A neutral Al-on-Sb antisite in Al3As2Sb in Cm (30-atom cell) was studied in HSE06@PBE (remark: doubtful), where its calculated largest energy gap near the Fermi level equals 0.688 eV.